Simulation summary

[r2SCANh] ZnSrB2O5 in #5: static dielectric constant κ = 8